Calculated properties

Q: What does HSE06 on r2SCAN geometries give for c-BN:Cd (F-43m) with Cd_B on 1.56% of B sites, 1.3×10²¹ cm⁻³ (periodically doped with neutral impurities, r2SCAN cell parameters from before doping, excluding SOC) (remark: not checked against measurements; the valence band edge is ill-defined)?
A: The theoretical mean energy of the second-lowest minority-spin impurity band in the gap (above the valence band edge) is 1.00 eV, the theoretical bottom of the second-lowest minority-spin impurity band in the gap (above the valence band edge) is 0.88 eV, the theoretical top of the second-lowest minority-spin impurity band in the gap (above the valence band edge) is 1.09 eV, the filling of the second-lowest minority-spin impurity band in the gap is 56 %, the share on Cd of the second-lowest minority-spin impurity band in the gap is 20 % and the share on Cd's neighbors of the second-lowest minority-spin impurity band in the gap is 43 %.

Q: What does HSE06 on r2SCAN geometries give for the 4H polytype of SiC (P6₃mc) with magnesium substituted for 2.78% of its silicon atoms (1.3×10²¹ dopants per cm³) (uncharged dopants in a regular array, each on a quasi-cubic site next to 4 carbon atoms, r2SCAN lattice as before doping, 3m symmetry at the dopant, SOC ignored) (remark: not checked against measurements; another form is close in energy, and other methods may prefer it; the valence band edge is ill-defined)?
A: The theoretical mean energy of the second-lowest minority-spin impurity band in the gap (above the valence band edge) is 0.80 eV, the theoretical bottom of the second-lowest minority-spin impurity band in the gap (above the valence band edge) is 0.66 eV, the theoretical top of the second-lowest minority-spin impurity band in the gap (above the valence band edge) is 1.21 eV, the filling of the second-lowest minority-spin impurity band in the gap is 0.0 %, the share on Mg of the second-lowest minority-spin impurity band in the gap is 6 % and the share on Mg's neighbors of the second-lowest minority-spin impurity band in the gap is 47 %.